DFT results

formula & symmetry & functional & result \\
\hline
CsCl-type CaCd & - & r²SCAN & average volume per atom 27.8 Å³/atom \\
LiHg₂InTe₄ & I4̄2m & GGA-PBEsol & ε_inf 10.96; lowest zone-center optical phonon frequency 25 cm-1; highest phonon frequency at Γ with the non-analytical term correction 325 cm-1; average transverse effective charge of indium 2.73 e; largest principal refractive index 3.32 \\